- Hf (P63/mmc), Cl migration by the interstitial mechanism, in the fastest direction, within the (001) plane, under 1 bar of Cl2, as if the solution stayed dilute and no compound formed: PBEsol + harmonic transition-state theory on rescaled r2SCAN geometries and vibrations (remark: not checked against measurements; beyond the dilute limit, so only a formal value) log10 permeability in atoms/(m·s) at 100 °C 2.3, log10 permeability in atoms/(m·s) at 400 °C 9.2, log10 permeability in atoms/(m·s) at 800 °C 12.5
- HfB2 (P6/mmm), C hopping between interstitial positions, in the fastest direction, within the (001) plane, under 1 bar each of CH4 and H2, as if the solution stayed dilute and no compound formed: RPBE + harmonic transition-state theory on rescaled r2SCAN geometries and vibrations (remark: not checked against measurements) log10 permeability in atoms/(m·s) at 100 °C -72.0, log10 permeability in atoms/(m·s) at 400 °C -27.6, log10 permeability in atoms/(m·s) at 800 °C -6.7
- ZrSi2 (Cmcm), P hopping between interstitial positions, at rest P takes a site of Si and pushes that atom out, in the fastest direction, along [100], under 1 bar of P2, as if the solution stayed dilute and no compound formed: r2SCAN+rVV10 + harmonic transition-state theory on rescaled r2SCAN geometries and vibrations (remark: not checked against measurements; one saddle of the network is mostly a move of host atoms, with an assumed prefactor; a lower path may have been missed) log10 permeability in atoms/(m·s) at 100 °C -22.5, log10 permeability in atoms/(m·s) at 400 °C -4.7, log10 permeability in atoms/(m·s) at 800 °C 3.6
- CoSi (P213), S migration by the interstitial mechanism, under 1 bar each of H2S and H2, as if the solution stayed dilute and no compound formed: r2SCAN + harmonic transition-state theory (remark: not checked against measurements; the small cell strains the interstitial, raising its energy; the small cell strains the saddle, raising its energy) log10 permeability in atoms/(m·s) at 100 °C -84.5, log10 permeability in atoms/(m·s) at 400 °C -38.6, log10 permeability in atoms/(m·s) at 800 °C -17.2
- VSi2 (P6222), Br hopping between interstitial positions, at rest Br takes a site of Si and pushes that atom out, in the fastest direction, within the (001) plane, under 1 bar of Br2, as if the solution stayed dilute and no compound formed: r2SCAN + harmonic transition-state theory (remark: not checked against measurements; the lowest interstitial has a host atom off its site, which may take a high barrier to reach; in the undisturbed crystal it would dissolve less, bind to vacancies much more strongly and perhaps move faster; the small cell strains the saddle, raising its energy) log10 permeability in atoms/(m·s) at 100 °C -115.3, log10 permeability in atoms/(m·s) at 400 °C -56.5, log10 permeability in atoms/(m·s) at 800 °C -29.1
- IrSi (Pnma), Br migration by the interstitial mechanism, at rest Br takes a site of Si and pushes that atom out, in the fastest direction, along [010], under 1 bar each of HBr and H2, as if the solution stayed dilute and no compound formed: PBEsol + harmonic transition-state theory on rescaled r2SCAN geometries and vibrations (remark: not checked against measurements; the lowest interstitial has a host atom off its site, which may take a high barrier to reach; the small cell strains the interstitial, raising its energy; the small cell strains the saddle, raising its energy) log10 permeability in atoms/(m·s) at 100 °C -83.8, log10 permeability in atoms/(m·s) at 400 °C -38.9, log10 permeability in atoms/(m·s) at 800 °C -18.0
- PtAl2 (Fm-3m), P migration by the interstitial mechanism, at rest P takes a site of Pt and pushes that atom out, under 1 bar each of PH3 and H2, as if the solution stayed dilute and no compound formed: PBEsol + harmonic transition-state theory on rescaled r2SCAN geometries and vibrations (remark: not checked against measurements; the lowest interstitial has a host atom off its site, which may take a high barrier to reach; in the undisturbed crystal it would dissolve less, bind to vacancies much more strongly and perhaps move faster; reaching this path from the most stable site may cost more; beyond the dilute limit, so only a formal value) log10 permeability in atoms/(m·s) at 100 °C -1.1, log10 permeability in atoms/(m·s) at 400 °C 10.0, log10 permeability in atoms/(m·s) at 800 °C 15.2
- V2N (P-31m), B hopping between interstitial positions, in the fastest direction, within the (001) plane, under 1 bar each of B2H6 and H2, as if the solution stayed dilute and no compound formed: PBEsol + harmonic transition-state theory on rescaled r2SCAN geometries and vibrations (remark: not checked against measurements; the lowest interstitial has a host atom off its site, which may take a high barrier to reach; in the undisturbed crystal it would dissolve less, bind to vacancies more strongly and perhaps move faster; one saddle of the network is mostly a move of host atoms, with an assumed prefactor; beyond the dilute limit, so only a formal value) log10 permeability in atoms/(m·s) at 400 °C 5.6, log10 permeability in atoms/(m·s) at 800 °C 13.8
- Al3Nb (I4/mmm), P hopping between interstitial positions, in the fastest direction, within the (001) plane, under 1 bar of P2, as if the solution stayed dilute and no compound formed: r2SCAN + harmonic transition-state theory (remark: not checked against measurements) log10 permeability in atoms/(m·s) at 100 °C -35.3, log10 permeability in atoms/(m·s) at 400 °C -11.7, log10 permeability in atoms/(m·s) at 800 °C -0.6
- TiB2 (P6/mmm), F hopping between interstitial positions, in the fastest direction, within the (001) plane, under 1 bar of F2, as if the solution stayed dilute and no compound formed: PBEsol + harmonic transition-state theory on rescaled r2SCAN geometries and vibrations (remark: not checked against measurements) log10 permeability in atoms/(m·s) at 100 °C -51.0, log10 permeability in atoms/(m·s) at 400 °C -20.2, log10 permeability in atoms/(m·s) at 800 °C -5.9
- Ti (P63/mmc), He migration by the interstitial mechanism, in the fastest direction, along [001], under 1 bar of He, as if the solution stayed dilute and no compound formed: PBEsol + harmonic transition-state theory on rescaled r2SCAN geometries and vibrations (remark: not checked against measurements) log10 permeability in atoms/(m·s) at 100 °C -24.6, log10 permeability in atoms/(m·s) at 400 °C -5.9, log10 permeability in atoms/(m·s) at 800 °C 2.8
- W (Pm-3n), Br hopping between interstitial positions, under 1 bar each of HBr and H2, as if the solution stayed dilute and no compound formed: PBEsol + harmonic transition-state theory on rescaled r2SCAN geometries and vibrations (remark: not checked against measurements; the small cell strains the saddle, raising its energy) log10 permeability in atoms/(m·s) at 100 °C -115.3, log10 permeability in atoms/(m·s) at 400 °C -56.4, log10 permeability in atoms/(m·s) at 800 °C -29.1
- AlCo (Pm-3m), He hopping between interstitial positions, under 1 bar of He, as if the solution stayed dilute and no compound formed: PBEsol + harmonic transition-state theory on rescaled r2SCAN geometries and vibrations (remark: not checked against measurements; run without spin, though r2SCAN would give the crystal moments; the barrier differs much at the rougher settings that chose the path) log10 permeability in atoms/(m·s) at 100 °C -60.6, log10 permeability in atoms/(m·s) at 400 °C -26.0, log10 permeability in atoms/(m·s) at 800 °C -10.0